Computed values

1. NiFe [P4/nmm], started as Cmme: PET-OMat-S (machine-learned potential) heat of formation -0.02 eV/atom
2. Hf2W3Si10 [C2/m]: DFT-PBEsol heat of formation -0.42 eV/atom
3. Nb3TiO8 [Immm]: SCAN (remark: doubtful: it includes the strain energy of another functional's geometry) heat of formation -2.98 eV/atom
4. ZrGe2SiO8 [Cmmm]: DFT-PBE (remark: doubtful: it includes the strain energy of another functional's geometry) heat of formation -2.18 eV/atom